Formula, Case, Theory, Remark, Normalised mid-film polar displacement δ/δ_bulk along the bulk displacement direction [%], Magnitude of the lateral cation–anion polar displacement at the film's mid-thickness [Å], "Cation off-centering with respect to the anion sublattice in the middle of the film, toward the positive face [Å]"
polar o-phase (Pca21) ZrO2 (111) film with 5 layers of metal ions and vacuum on both sides, "polar axis c, with 2 × (O replaced by NH) on each face per 46 Å² cell", r2SCAN+rVV10, not checked against measurements, 72, 0.212, 0.064
polar o-phase (Pca21) Hf0.5Zr0.5O2 (001) film with 6 layers of metal ions and vacuum on both sides, "polar axis c, Hf and Zr in alternate planes, with 4 H2O taken up on each face and 1 × (H⁺ taken off on the positive face and H⁺ added on the negative face) per 26 Å² cell", r2SCAN+rVV10, not checked against measurements, 108, 0.006, 0.313
a free-standing (011) film of 6 cation layers cut from polar orthorhombic (Pca21) HfO2, "polar axis c, with 1 × (F⁻ added on the positive face and O replaced by F on the negative face) per 37 Å² cell", r2SCAN+rVV10, not checked against measurements, 106, 0.217, 0.217